crystal & symmetry & functional & remark & energy of formation [eV/atom] \\
\hline
AlB$_2$P$_2$Sb & P3m1 & HSE & doubtful: it includes the strain energy of another functional's geometry & -0.07 \\
ordered P$_2$Se$_{0.5}$Te$_{2.5}$ & C2/m & GGA-PBEsol & - & 0.13 \\
Cd2N2Se3S3 & P1 & rVV10 & - & 0.15 \\
Zr2TiGeO8 & Imm2 & revTPSS & doubtful: it includes the strain energy of another functional's geometry & -2.83 \\
Al$_2$NP & P$\bar{4}$m2 & vdW-DF3-opt2 & - & -0.88 \\
MgSnTe & F$\bar{4}$3m & r²SCAN & - & 0.16 \\
NbSi4C5 & Imm2 & PET-OMAD-S (machine-learned potential) & - & -0.05 \\
ordered BaHf$_{0.5}$Zr$_{0.5}$N$_2$ & I$\bar{4}$ & GGA-PBEsol & - & -1.34 \\
TaP & I41md & LDA & - & -1.05 \\
BaGaPO & P3m1 & GGA-PBEsol & - & -1.55 \\
Mn$_3$Pb & Fm$\bar{3}$m & r²SCAN & not the ground state & 0.28 \\
TaPd$_6$Al & P4/mmm & LDA & - & -0.64 \\
TiMoAu & P4/nmm & r²SCAN & - & -0.35 \\
AgCuSn2 & P4/mmm & SCAN+rVV10 & - & 0.20 \\
Mn$_2$InSn & P4/mmm & AM05 & not the ground state; doubtful: it includes the strain energy of another functional's geometry & 0.32 \\
CaThIBr$_5$ & P1 & rev-vdW-DF2 & doubtful: it includes the strain energy of another functional's geometry & -2.03 \\
VIr & I4$_1$/amd & r2SCAN+rVV10 & - & -0.50 \\
BaCaAg2Zn2 & P-3m1 & PET-MAD-S 1.6 (machine-learned potential) & - & -0.29 \\
LiYAg2P2 & P-3m1 & GGA-PBEsol & - & -0.70 \\
ZrSi4C5 & P3m1 & GGA-PBEsol & - & -0.11 \\
Pt$_2$CoNiCu$_2$Al$_4$ & Cm & r²SCAN & - & -0.47 \\
La$_2$NiCuGe$_2$ & P$\bar{6}$m2 & LAK & - & -0.70 \\
Pt5ZnAl2 & Cmmm & LDA & doubtful: it includes the strain energy of another functional's geometry & -0.79 \\
Y$_2$PtAu & Fm$\bar{3}$m & RPA@r2SCAN & - & -1.05 \\